Calculations on the reaction [C2H3O2]* + HfI4 → I* + [C2H3O2]HfI3 at a full inhibitor layer of acetic acid (bound by AcOH + OH* → C2H3O2* + H2O; 3.4 per nm²), less one molecule per cell, on amorphous SiO₂ with 4.1 OH/nm² (in-plane cell area 1.45 nm², pressure of the gas 10 Pa) with transition-state theory on r²SCAN+rVV10 (remark: not checked against measurements; one patch of a glass that a learned potential made; the slab has a lower form; with estimated vibrations) yield a log10 of the net turnover frequency in s⁻¹ at 150 °C, neglecting competing reactions of -8.0, a log10 of the net turnover frequency in s⁻¹ at 250 °C, neglecting competing reactions of -4.6 and a log10 of the net turnover frequency in s⁻¹ at 350 °C, neglecting competing reactions of -4.0. Calculations on the reaction O-H* + HfCp(OMe)3 → O-Hf(C5H5)(OMe)2* + MeOH (HfCp(OMe)3 = (cyclopentadienyl)trimethoxohafnium) on native oxide of Co metal (wurtzite CoO(0001) model, 5.7 bridging OH groups per nm²) (in-plane cell area 1.40 nm², pressure of the gas 10 Pa) with transition-state theory on r²SCAN+rVV10 (remark: this method missed its lab check on sticking probabilities; includes a rearrangement of the surface) yield a log10 of the net turnover frequency in s⁻¹ at 150 °C, neglecting competing reactions of 4.1, a log10 of the net turnover frequency in s⁻¹ at 250 °C, neglecting competing reactions of 4.1, a log10 of the net turnover frequency in s⁻¹ at 350 °C, neglecting competing reactions of 4.1 and a log10 of the net turnover frequency in s⁻¹ at 450 °C, neglecting competing reactions of 4.0. With transition-state theory on rev-vdW-DF2//r²SCAN+rVV10, we obtain for the reaction HfCp2Me2 → Hf(C5H5)Me2* + C5H5* (HfCp2Me2 = bis(cyclopentadienyl)dimethylhafnium) on bare TiN(100) slab (in-plane cell area 1.16 nm², pressure of the gas 10 Pa) (remark: this method missed its lab check on sticking probabilities; the product can fall back, so it assumes a further step that takes 1 s) a log10 of the net turnover frequency in s⁻¹ at 150 °C, neglecting competing reactions of -8.7, a log10 of the net turnover frequency in s⁻¹ at 250 °C, neglecting competing reactions of -7.7, a log10 of the net turnover frequency in s⁻¹ at 350 °C, neglecting competing reactions of -8.4 and a log10 of the net turnover frequency in s⁻¹ at 450 °C, neglecting competing reactions of -9.1. With transition-state theory on r²SCAN+rVV10, we obtain for the reaction MoO2Cl2 → MoO2Cl* + Cl* at a full inhibitor layer of butanal (bound by butanal → C4H7O* + ½ H2; 3.8 per nm²), less one molecule per cell, on pristine Ru(0001) (in-plane cell area 1.57 nm², pressure of the gas 10 Pa) (remark: not checked against measurements; the inhibitors move aside, over an unknown barrier; the product can fall back, so it assumes a further step that takes 1 s; with estimated vibrations) a log10 of the net turnover frequency in s⁻¹ at 250 °C, neglecting competing reactions of -3.6, a log10 of the net turnover frequency in s⁻¹ at 400 °C, neglecting competing reactions of -2.8 and a log10 of the net turnover frequency in s⁻¹ at 550 °C, neglecting competing reactions of -2.3. With transition-state theory on rev-vdW-DF2//r²SCAN+rVV10, we obtain for the reaction [C4H7O2]* + MoCl5 → Cl* + [C4H7O2]MoCl4 at a full inhibitor layer of butanoic acid (bound by nPrCOOH + NH2* → C4H7O2* + NH3; 4.3 per nm²) on amorphous Si₃N₄ with 4.3×10¹⁴ cm⁻² NH₂ and 4.3×10¹⁴ cm⁻² NH (in-plane cell area 1.16 nm², pressure of the gas 10 Pa) (remark: not checked against measurements; a structure isn't fully relaxed; from a constrained structure, not a true saddle; its edge-sharing tetrahedra may be unusually reactive; its electronic state is in doubt; one patch of a glass that a learned potential made; other bonds change too; the final products' energy is unknown; the slab has a lower form; with estimated vibrations) a log10 of the net turnover frequency in s⁻¹ at 250 °C, neglecting competing reactions of -38.0, a log10 of the net turnover frequency in s⁻¹ at 400 °C, neglecting competing reactions of -30.0 and a log10 of the net turnover frequency in s⁻¹ at 550 °C, neglecting competing reactions of -24.9. Calculations on the reaction Mo(CO)6 → Mo(CO)5* + CO* at a full inhibitor layer of C6H6 (bound by C6H6 → C6H5* + ½ H2; 2.6 per nm²), less one molecule per cell, on pristine Mo(110) (in-plane cell area 1.54 nm², pressure of the gas 10 Pa) with transition-state theory on optB88-vdW//r²SCAN+rVV10 (remark: not checked against measurements; no saddle was found; the product can fall back, so it assumes a further step that takes 1 s; the products lie above the transition state; with estimated vibrations) yield a log10 of the net turnover frequency in s⁻¹ at 150 °C, neglecting competing reactions of -0.4, a log10 of the net turnover frequency in s⁻¹ at 250 °C, neglecting competing reactions of -0.3 and a log10 of the net turnover frequency in s⁻¹ at 350 °C, neglecting competing reactions of -0.3. With transition-state theory on rev-vdW-DF2//r²SCAN+rVV10, we obtain for the reaction SiMe3(NMe2) → C5H14NSi* + H* (by C-H scission, on the surface's metal atoms; SiMe3(NMe2) = (dimethylamino)trimethylsilane) on tungsten (110) surface with an ordered (2×1) oxygen adlayer in three-fold hollows at half-monolayer coverage (in-plane cell area 1.13 nm², pressure of the gas 10 Pa) (remark: this method missed its lab check on sticking probabilities; a lower path may exist; assumes that the H is carried off) a log10 of the net turnover frequency in s⁻¹ at 150 °C, neglecting competing reactions of 4.3, a log10 of the net turnover frequency in s⁻¹ at 250 °C, neglecting competing reactions of 3.8, a log10 of the net turnover frequency in s⁻¹ at 350 °C, neglecting competing reactions of 3.2 and a log10 of the net turnover frequency in s⁻¹ at 450 °C, neglecting competing reactions of 2.8. With transition-state theory on rev-vdW-DF2//r²SCAN+rVV10, we obtain for the reaction O-[C3H9Si]* + MoO2Cl2 → O-MoOCl2(O[C3H9Si])* at a full inhibitor layer of (dimethylamino)trimethylsilane (bound by SiMe3(NMe2) + H* → SiC3H9* + C2H7N; 2.7 per nm²), less one molecule per cell, on amorphous WO₃ with an OH density of 4.1 nm⁻², as a model of native W oxide (in-plane cell area 1.46 nm², pressure of the gas 10 Pa) (remark: not checked against measurements; one patch of a glass that a learned potential made; the product can fall back, so it assumes a further step that takes 1 s; with estimated vibrations) a log10 of the net turnover frequency in s⁻¹ at 250 °C, neglecting competing reactions of -10.9, a log10 of the net turnover frequency in s⁻¹ at 400 °C, neglecting competing reactions of -10.9 and a log10 of the net turnover frequency in s⁻¹ at 550 °C, neglecting competing reactions of -11.7. Calculations on the reaction C6H6N* + H* → aniline at a full inhibitor layer of aniline (bound by aniline + OH* → C6H6N* + H2O; 4.5 per nm²) on amorphous Al2O3 with 7.2 OH per nm² (1.11 nm² cell) with transition-state theory on r²SCAN+rVV10 (remark: this method missed its lab check on layers' densities and losses; one patch of a glass that a learned potential made; the loss may only thin the layer; the slab has a lower form) yield a log10 of the net turnover frequency in s⁻¹ at 150 °C, neglecting competing reactions of 0.8, a log10 of the net turnover frequency in s⁻¹ at 250 °C, neglecting competing reactions of 4.2, a log10 of the net turnover frequency in s⁻¹ at 350 °C, neglecting competing reactions of 6.6 and a log10 of the net turnover frequency in s⁻¹ at 450 °C, neglecting competing reactions of 8.2. With transition-state theory on r²SCAN+rVV10, we obtain for the reaction [C2H3O2]* + MoO2Cl2 → Cl* + [C2H3O2]MoO2Cl* at a full inhibitor layer of acetic acid (bound by AcOH → C2H3O2* + ½ H2; 6.7 per nm²) on bare Cu(111) (1.48 nm² cell, gas at 10 Pa) (remark: not checked against measurements; from a constrained structure, not a true saddle; the product can fall back, so it assumes a further step that takes 1 s; the top may be a constrained point on the way into the layer; with estimated vibrations) a log10 of the net turnover frequency in s⁻¹ at 250 °C, neglecting competing reactions of -6.5, a log10 of the net turnover frequency in s⁻¹ at 400 °C, neglecting competing reactions of -7.9 and a log10 of the net turnover frequency in s⁻¹ at 550 °C, neglecting competing reactions of -8.8. With transition-state theory on optB88-vdW//r²SCAN+rVV10, we obtain for the reaction O-H* + Ru(cymene)(chd) → O-Ru(cymene)(chd·H)* (Ru(cymene)(chd) = (1,3-cyclohexadiene)(p-cymene)ruthenium) on amorphous TiO₂ with 4.1 OH/nm² (in-plane cell area 1.46 nm², pressure of the gas 10 Pa) (remark: r2SCAN+rVV10 missed its lab check on sticking probabilities; a lower path may exist; one patch of a glass that a learned potential made; the product can fall back, so it assumes a further step that takes 1 s) a log10 of the net turnover frequency in s⁻¹ at 150 °C, neglecting competing reactions of 3.8, a log10 of the net turnover frequency in s⁻¹ at 250 °C, neglecting competing reactions of 2.2, a log10 of the net turnover frequency in s⁻¹ at 350 °C, neglecting competing reactions of -0.7 and a log10 of the net turnover frequency in s⁻¹ at 450 °C, neglecting competing reactions of -2.8.